At the RPBE//r2SCAN+rVV10 level, bare TiO₂-terminated tetragonal SrTiO₃(001) after adsorption of 0.8 HCl per nm² (lateral cell area of 1.21 nm²) shows a ΔE_vac vs. the unmodified surface (referenced to the potential deep in the slab) of 0.60 eV.

At the rev-vdW-DF2//r2SCAN+rVV10 level, H-terminated Ge(100)-(2×1), one H per dimer atom, after substituting F for 0.8 H per nm² (lateral cell area of 1.28 nm²) (remark: r2SCAN+rVV10 missed its lab check on level shifts) shows a ΔE_vac vs. the unmodified surface (referenced to the potential deep in the slab) of 0.28 eV.

At the r2SCAN+rVV10 level, the siloxane-bridged (0001) surface of α-quartz SiO₂, initially bare, after substitution of 2 Cl for each of 7.0 O atoms per nm² (lateral cell area of 1.44 nm²) (remark: a rebuilt layer, which a real surface needn't reach) shows a ΔE_vac vs. the unmodified surface (referenced to the potential deep in the slab) of 0.09 eV.

At the RPBE//r2SCAN+rVV10 level, Br-substituted rutile GeO₂(110) (initially bare, 5.6 O/nm² replaced, 2 Br per O) (lateral cell area of 1.07 nm²) (remark: a rebuilt layer, which a real surface needn't reach; sensitive to the slab's thickness) shows a ΔE_vac vs. the unmodified surface (referenced to the potential deep in the slab) of -0.81 eV.

At the RPBE//r2SCAN+rVV10 level, a rearranged form of amorphous Si3N4 with F and NH, after adsorbing 5.2 HF per nm² (1.16 nm² cell) (remark: a rebuilt layer, which a real surface needn't reach; one patch of a glass that a learned potential made) shows a ΔE_vac vs. the unmodified surface (referenced to the potential deep in the slab) of -1.31 eV.

At the rev-vdW-DF2//r2SCAN+rVV10 level, the previously adsorbate-free (001) face of monoclinic-phase WO₃ in which 5.5 oxygen atoms per nm² have been exchanged for sulfur (lateral cell area of 1.08 nm²) shows a ΔE_vac vs. the unmodified surface (referenced to the potential deep in the slab) of -0.82 eV.

At the HSE06//r2SCAN+rVV10 level, 4H-SiC(0001), with one H on each top Si atom, after replacing 12.2 H per nm² by Cl (0.98 nm² cell) (remark: a rebuilt layer, which a real surface needn't reach; on the hexagonally stacked one of this polytype's two terraces; r2SCAN+rVV10 missed its lab check on level shifts) shows a ΔE_vac vs. the unmodified surface (referenced to the potential deep in the slab) of 0.76 eV.

At the RPBE//r2SCAN+rVV10 level, rearranged bare monoclinic ZrO₂(001) after adsorption of 16.8 HF/nm² (lateral cell area of 1.07 nm²) (remark: a rebuilt layer, which a real surface needn't reach) shows a ΔE_vac vs. the unmodified surface (referenced to the potential deep in the slab) of -0.10 eV.

According to r2SCAN+rVV10, the (10-10) surface of GaN, capped with one NH₂ per top-layer Ga and one H per top-layer N, after uptake of 8.1 HF per nm² (lateral cell area of 0.99 nm²) has a ΔE_vac vs. the unmodified surface (referenced to the potential deep in the slab) of -0.86 eV.

At the rev-vdW-DF2//r2SCAN+rVV10 level, F-covered InP(110) at a coverage of 2.7 F atoms/nm², starting from the clean surface (lateral cell area of 1.47 nm²) (remark: a rebuilt layer, which a real surface needn't reach; r2SCAN+rVV10 missed its lab check on level shifts) shows a ΔE_vac vs. the unmodified surface (referenced to the potential deep in the slab) of 1.04 eV.